We ran r2SCAN+rVV10 on the etch step (*Si)SiCl3 + HCl(g) → *SiH + SiCl4(g) (HCl breaking the last Si-Si back bond; once the site has reacted with 2 HCl) on Si(111), with one H on each top Si atom (1.15 nm² cell) (remark: this method missed its lab check on barriers; a higher saddle may lie on the way; other bonds change too) and found that its activation barrier (from the adsorbed state) is 1.72 eV, its transition-state energy (relative to the separated reactants) is 1.54 eV, its reverse barrier (from the adsorbed products) is 2.39 eV and its overall barrier (largest rise from any state to a later one, desorption included) is 1.72 eV. When the reaction O-H* + WF6 → O-WF5* + HF (first ligand exchange) on hydroxylated (101) surface of α-cristobalite SiO<sub>2</sub>, 4.9 OH nm⁻², all single silanols (1.63 nm² cell) is calculated with ωB97M-V//r2SCAN+rVV10 (remark: r2SCAN+rVV10 missed its lab check on barriers), the activation barrier (from the adsorbed state) is 0.81 eV, the transition-state energy (relative to the separated reactants) is 0.46 eV, the reverse barrier (from the adsorbed products) is 0.75 eV and the overall barrier (largest rise from any state to a later one, desorption included) is 0.81 eV. When the reaction SiH2Cl2(g) → SiHCl2* + H* (dissociative adsorption; SiHCl2 goes to the C atom and H to the Si atom) at two bonded surface atoms (bare Si and bare C) on 4H-SiC(11-20) that is otherwise covered with H (1.07 nm² cell) is calculated with HSE06-D3(BJ)//r2SCAN+rVV10 (remark: r2SCAN+rVV10 missed its lab check on barriers), the activation barrier (from the adsorbed state) is 0.07 eV, the transition-state energy (relative to the separated reactants) is -0.61 eV, the reverse barrier is 2.17 eV and the overall barrier (largest rise from any state to a later one) is 0.07 eV. We ran optB88-vdW//r2SCAN+rVV10 on the reaction RuCp2 → C10H9Ru* + H* (by C-H scission; RuCp2 = bis(cyclopentadienyl)ruthenium) on a-WO<sub>3</sub> surface (4.1 OH nm⁻²) representing the native oxide of tungsten (1.46 nm² cell) (remark: r2SCAN+rVV10 missed its lab check on barriers; one patch of a glass that a learned potential made) and found that its activation barrier (from the adsorbed state) is 1.64 eV and its transition-state energy (relative to the separated reactants) is 0.51 eV. When the reaction C4H10N* + H2O → BuNH2 + OH* at a full inhibitor layer of butylamine (bound by BuNH2 + OH* → C4H10N* + H2O; 4.2 per nm²) on non-crystalline HfO<sub>2</sub> with 6.7 surface OH groups per square nanometer (1.19 nm² cell) is calculated with optB88-vdW//r2SCAN+rVV10 (remark: r2SCAN+rVV10 missed its lab check on layers' densities and losses; a higher saddle may lie on the way; a lower path may exist; an unconfirmed saddle; one patch of a glass that a learned potential made), the activation barrier (from the adsorbed state) is 0.96 eV and the transition-state energy (relative to the separated reactants) is 0.16 eV. We ran HSE06-D3(BJ)//r2SCAN+rVV10 on the reaction HBpin → B(pin)* + H* (HBpin = pinacolborane) on non-crystalline Al<sub>2</sub>O<sub>3</sub> with 7.2 surface OH groups per square nanometer (1.11 nm² cell) (remark: r2SCAN+rVV10 missed its lab check on barriers; includes a surface proton's move; one patch of a glass that a learned potential made; the slab has a lower form) and found that its activation barrier (from the adsorbed state) is 0.89 eV. When the reaction Cl* + H* → HCl(g) (recombinative desorption) at the two atoms of one dimer (Ge-Cl and Ge-H) on otherwise clean Si(001)-(2×1) with a Ge top layer (2.36 nm² cell) is calculated with rev-vdW-DF2//r2SCAN+rVV10 (remark: r2SCAN+rVV10 missed its lab check on barriers), the activation barrier is 1.44 eV, the reverse barrier (from the adsorbed products) is 0.06 eV and the overall barrier (largest rise from any state to a later one, desorption included) is 1.66 eV. When the reaction H* + H* → H2(g) (recombinative desorption) at the two atoms of one dimer (Ge-H and Ge-H) on H-covered Ge(001)-2×1, strained by +1.5% in its plane (2.64 nm² cell) is calculated with r2SCAN+rVV10 (remark: this method missed its lab check on barriers), the activation barrier is 2.10 eV and the reverse barrier (from the adsorbed products) is 0.75 eV. We ran optB88-vdW//r2SCAN+rVV10 on the reaction N-H* + SiMe3(NHSiMe3) → N-SiMe3* + SiMe3(NH2) (SiMe3(NHSiMe3) = hexamethyldisilazane) on amorphous Si3N4 with 4.3 NH2 and 4.3 NH per nm² (1.16 nm² cell) (remark: r2SCAN+rVV10 missed its lab check on barriers; its edge-sharing tetrahedra may be unusually reactive; one patch of a glass that a learned potential made; the slab has a lower form) and found that its activation barrier (from the adsorbed state) is 1.73 eV and its transition-state energy (relative to the separated reactants) is 0.73 eV.